{"compound": "NaAlTe2", "space_group": "P-3m1", "method": "HSE06", "remark": "doubtful: it includes the strain energy of another functional's geometry", "enthalpy of formation [eV per atom]": -0.74}
{"compound": "Cd4S3Te", "space_group": "Pmn21", "method": "PET-OMat-S (machine-learned potential)", "GH [GPa]": 16.09, "polycrystalline Young's modulus (Hill) [GPa]": 43.40, "highest Γ-point phonon frequency of the simulation cell [cm⁻¹]": 268.1, "polycrystalline Poisson's ratio ν (Hill average)": 0.348, "longitudinal wave speed cL in a polycrystal [km s⁻¹]": 3.750, "vt (polycrystal) [km s⁻¹]": 1.810}
{"compound": "KLi5F6", "space_group": "C2/m", "method": "PBEsol", "mean high-frequency relative permittivity": 2.090, "orientationally averaged refractive index in the long-wavelength limit": 1.446}
{"compound": "Rb2TiCl4Br2", "space_group": "I4/mmm", "system": "under biaxial strain of +1.6% in the (001) plane", "method": "r2SCAN", "remark": "without LO-TO splitting", "highest Γ-point phonon frequency [cm⁻¹]": 328}
{"compound": "Mg2Sb3As", "space_group": "C2", "method": "r2SCAN", "highest Γ-point phonon frequency of the simulation cell [cm⁻¹]": 264.4, "ΔH_mix relative to MgAs2 (I4122) and MgSb2 (I4122) [meV atom⁻¹]": 6.131}
{"compound": "indium(III) nitride (InN)", "space_group": "P-6m2", "method": "vdW-DF2", "lowest zone-center optical phonon frequency (negative if imaginary) [cm⁻¹]": -64.10}
{"compound": "RhCu2In", "space_group": "P4/mmm", "system": "+2.4% uniaxial deformation along [001], cell otherwise fixed", "method": "PBEsol", "density of electronic states g(E) within roughly 0.2 eV on either side of the Fermi level [states/eV per atom]": 0.238, "Fermi-surface average of vF [10⁵ m/s]": 6.748, "strain energy Es [meV atom⁻¹]": 5.182, "uniaxial stress (+ tensile, − compressive) [GPa]": 4.862}
{"compound": "In2AlAs2Bi", "space_group": "Cm", "system": "lattice fixed to that of In2AlAs2Sb", "method": "PBEsol", "remark": "without LO-TO splitting", "highest Γ-point phonon frequency [cm⁻¹]": 349}
{"compound": "BaNiCuSi", "space_group": "P63mc", "method": "r2SCAN", "enthalpy of formation [eV per atom]": -0.36}
{"compound": "Hf2Zr2Se4STe3", "space_group": "Pm", "method": "r2SCAN+D3(BJ)", "remark": "doubtful: the cell and its end members may not have kept one structure", "ΔH_mix relative to Hf2Zr2S5Te3 (Pm) and Hf2Zr2Se5Te3 (Pm) [meV atom⁻¹]": 0.564}
{"compound": "Ba3SrNb2O9", "space_group": "P-3m1", "system": "ε_biax = -4.5% in the (10-10) plane, all other strains zero", "method": "HSE06", "average nearest-neighbor distance [Å]": 2.127, "shortest center-to-vertex distance in the O coordination polyhedron [Å]": 1.862, "longest O bond length in the first coordination shell [Å]": 2.095}
{"compound": "alpha-NaFeO2-type SrHfN2", "space_group": "R-3m", "method": "PET-MAD-S 1.6 (machine-learned potential)", "atomic volume [Å³ per atom]": 14.1}
{"compound": "KGaSi", "space_group": "P-6m2", "method": "r2SCAN", "lowest zone-center optical phonon frequency (negative if imaginary) [cm⁻¹]": 93.13}
{"compound": "Zr4C2SbP", "space_group": "P-6m2", "method": "PBEsol", "calculated band-gap energy [eV]": 0.00}
{"compound": "ZrNbVN3", "space_group": "Cm", "system": "on the lattice of TaNbVN3", "method": "PBEsol", "density of electronic states g(E) within roughly 0.2 eV on either side of the Fermi level [states/eV per atom]": 0.473, "directionally averaged bare plasma frequency [eV]": 2.960, "directionally averaged resistivity–mean free path product [10⁻¹⁶ Ω m²]": 16.67}
{"compound": "CaBi2O6", "space_group": "P-31m", "method": "r2SCAN", "lowest zone-center optical phonon frequency (negative if imaginary) [cm⁻¹]": 74.30}